crystal; space group; case; method; cleaving energy [J m-2]
lead tin oxide PbSnO₂; #119; two-dimensional crystal, 2 layers; r2SCAN+rVV10; 0.5